DFT results

When Pn-3m SiC2N4(111) on P3121 GaAsO4(0001) is calculated with r²SCAN+rVV10 with HSE06 band edges, the ΔEv (SiC₂N₄ relative to GaAsO₄) is 2.00 eV and the ΔEc (SiC₂N₄ relative to GaAsO₄) is 2.26 eV.

We ran r²SCAN+rVV10 with HSE06 band edges on the YZn (110) (Pm3̄m)/scandium aluminate (100) (Pnma) interface (remark: this method failed a lab check: a barrier's change between two metals on one substrate) and found that its Schottky barrier to the conduction band is 1.73 eV and its Schottky barrier to the valence band is 4.80 eV.

When rubidium hydride (100) (Fm3̄m) on top of magnesium oxide (100) (Fm3̄m) is calculated with r²SCAN+rVV10 with HSE06 band edges, the ΔEv (RbH relative to MgO) is 0.778 eV and the ΔEc (RbH relative to MgO) is -2.01 eV.

We ran r²SCAN+rVV10 with HSE06 band edges on silver indium oxide (011̄2) (R3̄m) on top of boron nitride (0001) (P6₃/mmc) and found that its ΔEv (AgInO₂ relative to BN) is 0.273 eV and its ΔEc (AgInO₂ relative to BN) is -3.63 eV.

When molybdenum diselenide (0001) (P6₃/mmc) on top of potassium oxide (111) (Fm3̄m) is calculated with r²SCAN+rVV10 with HSE06 band edges, the ΔEv (MoSe₂ relative to K₂O) is -0.380 eV and the ΔEc (MoSe₂ relative to K₂O) is -2.19 eV.

When a potassium iodide (100) (Fm3̄m)/copper indium diselenide (110) (I4̄2d) stack, coincidence cell 2 is calculated with r²SCAN+rVV10, the ideal work of separation is 0.242 J m⁻², the shortest nearest-neighbour distance across the interface is 3.00 Å and the dipole potential step across the interface is -1.11 eV.

When a gallium arsenide (110) (F4̄3m)/indium phosphide (110) (F4̄3m) stack is calculated with r²SCAN+rVV10, the ideal work of separation is 1.69 J m⁻², the shortest nearest-neighbour distance across the interface is 2.37 Å and the dipole potential step across the interface is 0.0699 eV.

We ran r²SCAN+rVV10 on a magnesium (101̄0) (P6₃/mmc)/pentavanadium trisilicide (101) (I4/mcm) stack and found that its ideal work of separation is 2.33 J m⁻², its shortest nearest-neighbour distance across the interface is 2.58 Å and its interfacial contact potential is -0.694 eV.

When cadmium diphosphide (100) (Pna2₁) on top of calcium metaantimonate (101̄2) (P3̄1m) is calculated with r²SCAN+rVV10 with HSE06 band edges, the ΔEv (CdP₂ relative to CaSb₂O₆) is 3.31 eV and the ΔEc (CdP₂ relative to CaSb₂O₆) is 0.626 eV.

When P21/c La2SiO5(100) on R-3m BaSiF6(10-10) is calculated with r²SCAN+rVV10, the ideal work of separation is 0.576 J m⁻², the shortest nearest-neighbour distance across the interface is 2.62 Å and the dipole potential step across the interface is -1.07 eV.

When the gallium antimonide–In₀.₄₃₇₅Al₀.₁₂₅Ga₀.₄₃₇₅As₀.₇₅Sb₀.₂₅ heterointerface on a (001) GaSb substrate is calculated with HSE06+SOC, the ΔEc (In₀.₄₃₇₅Al₀.₁₂₅Ga₀.₄₃₇₅As₀.₇₅Sb₀.₂₅ relative to GaSb) is -0.605 eV, the ΔEv (GaSb relative to In₀.₄₃₇₅Al₀.₁₂₅Ga₀.₄₃₇₅As₀.₇₅Sb₀.₂₅) is 0.336 eV, the theoretical band gap Eg of GaSb is 0.589 eV and the theoretical band gap Eg of In₀.₄₃₇₅Al₀.₁₂₅Ga₀.₄₃₇₅As₀.₇₅Sb₀.₂₅ is 0.321 eV.

When yttrium orthovanadate (100) (I4₁/amd) on top of RbHoS₂ (0001) (R3̄m) is calculated with r²SCAN+rVV10 with HSE06 band edges (remark: 4f levels left out), the ΔEv (YVO₄ relative to RbHoS₂) is -3.85 eV and the ΔEc (YVO₄ relative to RbHoS₂) is -2.56 eV.

When a silver copper sulfide (100) (Cmcm)/Cu₂CdSiSe₄ (010) (Pmn2₁) stack is calculated with r²SCAN+rVV10, the ideal work of separation is 0.468 J m⁻², the shortest nearest-neighbour distance across the interface is 2.29 Å and the dipole potential step across the interface is 0.414 eV.

When Cd3Ru on amorphous ZrO2 is calculated with r²SCAN with HSE06 band edges (remark: a learned potential made the glass; doubtful), the Schottky barrier to the valence band is 4.08 eV.

We ran r²SCAN+rVV10 on a hafnium oxide (110) (Fm3̄m)/indium tantalate (010) (P2/c) stack and found that its ideal work of separation is 1.77 J m⁻², its shortest nearest-neighbour distance across the interface is 2.05 Å and its dipole potential step across the interface is -0.000946 eV.

We ran r²SCAN on Al₃Si on an amorphous alumina substrate (remark: a learned potential made the glass; this method failed a lab check: effective work function on HfO₂) and found that its effective work function (EWF) is 3.62 eV.

We ran r²SCAN on an amorphous SiO₂/HfO₂ gate stack with 75% P–25% Ge oxide dipole layer (remark: a learned potential made the glass) and found that its energy per cation with respect to the bulk crystalline oxide is -0.499 eV.

We ran r²SCAN+rVV10 with HSE06 band edges on the 2D heterostructure lanthanum oxychloride/MoSeTe (remark: this method failed a lab check: barrier for holes) and found that its ΔEv (MoSeTe relative to LaOCl) is 3.08 eV.

When Cmc21 ZrGeTe4(010) on I41/a SrMoO4(001) is calculated with r²SCAN+rVV10, the ideal work of separation is 0.221 J m⁻², the shortest nearest-neighbour distance across the interface is 3.18 Å and the dipole potential step across the interface is -0.167 eV.

When a zirconium nitride (100) (Fm3̄m)/ZrIr₃ (100) (Pm3̄m) stack is calculated with r²SCAN+rVV10, the ideal work of separation is 4.17 J m⁻², the shortest nearest-neighbour distance across the interface is 2.36 Å and the interfacial contact potential is -2.98 eV.

When the titanium silicon carbide/gallium phosphide (001) interface is calculated with r²SCAN, the areal energy density of the interface is -0.881 J m⁻².

We ran r²SCAN+rVV10 on a boron arsenide (110) (F4̄3m)/AlInP₂ (112) (P4̄m2) [zincblende (110)] stack and found that its ideal work of separation is 1.56 J m⁻², its shortest nearest-neighbour distance across the interface is 1.94 Å and its dipole potential step across the interface is 0.581 eV.

When a terbium (0001) (P6₃/mmc)/aluminum nitride (101̄0) (P6₃mc) stack, coincidence cell 3 is calculated with r²SCAN+rVV10 (remark: this method failed a lab check: work of separation), the ideal work of separation is 2.67 J m⁻².

We ran r²SCAN+rVV10 on a strontium oxide (100) (Fm3̄m)/aluminum phosphide (100) (F4̄3m) stack and found that its ideal work of separation is 1.38 J m⁻², its shortest nearest-neighbour distance across the interface is 1.78 Å and its dipole potential step across the interface is -3.65 eV.